Calculated properties

Calculations on a free-standing (101) film of 5 cation layers cut from tetragonal (P42/nmc) ZrO2 (indexed on a 3.6 × 3.6 × 5.2 Å cell, with 2 H2O taken up on each face per 45 Å² cell) with PBEsol on r2SCAN+rVV10 geometries (remark: not checked against measurements; sensitive to the arrangement of H) yield an absolute difference in E$_{vac}$ between the top and bottom surfaces of 0.00 eV. With r2SCAN+rVV10, we obtain for a free-standing (100) film of 6 cation layers cut from brookite (Pbca) TiO2 (indexed on a 9.2 × 5.4 × 5.1 Å cell, with 1 H2O taken up on each face per 28 Å² cell) (remark: not checked against measurements; sensitive to the arrangement of H) an absolute difference in E$_{vac}$ between the top and bottom surfaces of 0.00 eV and a Δ(E$_{vac}$ − E$_{VBM}$) relative to the bare film (bulk VBM, mean of the two faces) of -0.57 eV. With r2SCAN on r2SCAN+rVV10 geometries, we obtain for a free-standing Hf$_{0.5}$Zr$_{0.5}$O$_2$ slab (parent phase: monoclinic P21/c, orientation: (010), cation layers: 6) (Hf and Zr in alternate planes, with 1 H2O taken up on each face per 27 Å² cell) (remark: not checked against measurements; sensitive to the arrangement of H) an absolute difference in E$_{vac}$ between the top and bottom surfaces of 0.23 eV. Calculations on an unsupported 2-cation-layer HfO$_2$ (001) slab cleaved from the tetragonal P42/nmc phase (indexed on a 3.6 × 3.6 × 5.2 Å cell, with 2 H2O taken up on each face per 25 Å² cell) with HSE06 on r2SCAN+rVV10 geometries (remark: not checked against measurements; the film left that phase as it relaxed, and what it became depends on the search; sensitive to the arrangement of H) yield an absolute difference in E$_{vac}$ between the top and bottom surfaces of 0.01 eV. Calculations on a freestanding corundum-type Al$_2$O$_3$ (α phase, R$\bar{3}$c) nanosheet with (11$\bar{2}$0) faces and a thickness of 6 cation layers (indexed on a 4.8 × 4.8 × 13.0 Å cell, with 1 NH3 taken up on each face per 36 Å² cell) with r2SCAN on r2SCAN+rVV10 geometries (remark: not checked against measurements; sensitive to the arrangement of H) yield an absolute difference in E$_{vac}$ between the top and bottom surfaces of 0.00 eV. With r2SCAN on r2SCAN+rVV10 geometries, we obtain for a free-standing (0001) film of 6 cation layers cut from α (corundum, R-3c) Ga2O3 (indexed on a 5.0 × 5.0 × 13.4 Å cell, with 2 H2O taken up on each face per 22 Å² cell) (remark: not checked against measurements; some molecules are loosely bound and turn easily; sensitive to the arrangement of H) an absolute difference in E$_{vac}$ between the top and bottom surfaces of 0.00 eV.